Simulation summary

[rev-vdW-DF2] bare monoclinic ZrO2(-111), ordered monolayer of the phosphonic acid C12H11O3P (R-PO(OH)2 → RPO3H* + H*, R = biphenyl-4-yl, H* on a surface anion), 4.51 molecules per nm², 2 per cell (remark: a proton has passed between the heads, so the equation gives their average form): mean number of bonds to the surface = 1.5 per molecule, mean bond length from the molecule's O to the surface's Zr = 2.23 Å
[rev-vdW-DF2] clean TiN(100) surface, ordered monolayer of the carboxylic acid C7HF5O2 (R-COOH → RCOO* + ½ H2, R = pentafluorophenyl), 3.74 molecules per square nanometre, with 2 in the computational cell: mean number of bonds to the surface = 2 per molecule, mean bond length from the molecule's O to the surface's Ti = 2.08 Å
[rev-vdW-DF2] clean RuAl(110) surface, ordered monolayer of the phosphonic acid C12H11O3P (R-PO(OH)2 → RPO3H* + ½ H2, R = biphenyl-4-yl), 3.19 molecules per square nanometre, with 2 in the computational cell (remark: r2SCAN+rVV10's magnetism here may be an artefact): mean number of bonds to the surface = 3 per molecule, mean bond length from the molecule's O to the surface's Al = 1.94 Å, mean bond length from the molecule's O to the surface's Ru = 2.41 Å
[rev-vdW-DF2] bare rutile SnO₂(110), ordered monolayer of the carboxylic acid C8H8O2 (R-COOH → RCOO* + H*, R = benzyl, H* on a surface anion), 4.66 molecules per square nanometre, with 2 in the computational cell (remark: sensitive to the slab's thickness; not every molecule is bonded to the surface; protons moved, so the layer isn't quite the equation's product): mean number of bonds to the surface = 1 per molecule, mean bond length from the molecule's O to the surface's Sn = 2.17 Å
[rev-vdW-DF2] clean GaN(101̄0) surface, ordered monolayer of the carboxylic acid C8H8O2 (R-COOH → RCOO* + H*, R = benzyl, H* on a surface anion), 2.43 molecules per square nanometre, with 2 in the computational cell: mean number of bonds to the surface = 2 per molecule, mean bond length from the molecule's O to the surface's Ga = 2.00 Å
[rev-vdW-DF2] bare Mo(110), ordered monolayer of the phosphonic acid C6H2F5O3P (R-PO(OH)2 → RPO3H* + ½ H2, R = pentafluorophenyl), 2.86 molecules per nm², 1 per cell: mean number of bonds to the surface = 4 per molecule, mean bond length from the molecule's O to the surface's Mo = 2.30 Å
[rev-vdW-DF2] adsorbate-free Ta(110) surface, ordered monolayer of the carboxylic acid C8H8O2 (R-COOH → RCOO* + ½ H2, R = benzyl), 5.21 molecules per square nanometre, with 2 in the computational cell (remark: a carboxylate has bent over, and binds through its carbon too): mean number of bonds to the surface = 8 per molecule, mean bond length from the molecule's O to the surface's Ta = 2.25 Å, mean bond length from the molecule's C to the surface's Ta = 2.54 Å
[rev-vdW-DF2] bare θ-TaN(0001), ending in Ta, ordered monolayer of the carboxylic acid C7H6O2 (R-COOH → RCOO* + ½ H2, R = phenyl), 3.36 molecules per nm², 1 per cell (remark: a carboxylate has bent over, and binds through its carbon too): mean number of bonds to the surface = 9 per molecule, mean bond length from the molecule's O to the surface's Ta = 2.27 Å, mean bond length from the molecule's C to the surface's Ta = 2.48 Å